DFT results

Compound; Symmetry; Case; Method; Remark; Result
Hf₂SrBa₃Se₈; Pm; -; BEEF-vdW; doubtful: it includes the strain energy of another functional's geometry; mixing energy relative to Ba₂HfSe₄ and Sr₂HfSe₄ in the P21/m structure -0.273 meV/atom
AgAuSb; F4̄3m; neutral C interstitial, supercell of 24 atoms; DFT (LDA); -; density of electronic states g(E) within roughly 0.4 eV on either side of the Fermi level 0.373 states/eV per atom
FeRh2Pt; P4/mmm; neutral Fe vacancy, 32-atom cell, from the pure elements; DFT-HSE06; doubtful: it includes the strain energy of another functional's geometry; E_f 3.14 eV
Nb₅Ta₃; P4/mmm; neutral Nb-site vacancy (site 2 of 3), niobium-rich, 32 atoms/cell; DFT-PBEsol; -; E_f 3.05 eV